Computed values

We ran DFT (PBEsol) on HfTa2MoO6 [R3] (remark: doubtful: two programs disagree under PBEsol) and found that its magnetic moment per atom is 0.13 μB/atom.

We ran DFT (PBEsol) on rhombohedral Zn₅Mg₂S₅Te₂ [#160] and found that its computed Eg^dir is 0.233 eV.